DFT results

Task: estimate the DFT (r2SCAN) result for NiIr7 (space group Fm-3m, cubic).
Answer: wavenumber of the lowest-lying optical phonon at the Brillouin zone centre (negative if imaginary) 98.44 cm-1